{"compound": "thortveitite (Sc2Si2O7)", "space_group": "C2/m", "method": "HSE06 with independent particles, at 248 nm", "HSE06 birefringence at 248 nm (if below the direct band gap)": 0.076, "sub-direct-gap refractive index at 248 nm calculated with the HSE06 hybrid functional": 1.87}
{"compound": "monoclinic ZrO2", "space_group": "P21/c", "method": "HSE06 with independent particles, at 248 nm", "HSE06 birefringence at 248 nm (if below the direct band gap)": 0.149, "sub-direct-gap refractive index at 248 nm calculated with the HSE06 hybrid functional": 2.38}
{"compound": "ZrSiO4", "space_group": "I41/amd", "method": "HSE06 with independent particles, at 248 nm", "HSE06 birefringence at 248 nm (if below the direct band gap)": 0.065, "sub-direct-gap refractive index at 248 nm calculated with the HSE06 hybrid functional": 2.04}